bare Mo(110), ordered monolayer of the sulfonic acid C18H38O3S (R-SO3H → RSO3* + ½ H2, R = octadecyl), 4.09 molecules per nm², 2 per cell | rev-vdW-DF2 (remark: this kind of calculation missed its lab check) | monolayer thickness (from the uncoated surface's top atom to the molecules', not counting H): 19.5 Å